Calculated properties

RuMo2IrSi8 in Cmmm
functional: DFT (PBE)
remark: doubtful: it includes the strain energy of another functional's geometry
energy of mixing from RuMo3Si8 and RuIr3Si8 in the Cmmm structure: 27.72 meV/atom